Within r²SCAN+rVV10, a Br atom (in Br2Si; bonded to Si; one of 2 alike) of reacted SiBr4 (split into Br2Si (on Co and Si) and 2 × Br (on Co and Si)) on pristine CoSi2(111) terminated by a complete Si–Co–Si triple layer (coverage 0.91 per nm²) (remark: other products may be lower) is found to have a d_Br-Si of 2.27 Å and a perpendicular height above the outermost heavy atom of the adsorbate-free substrate of 2.7 Å.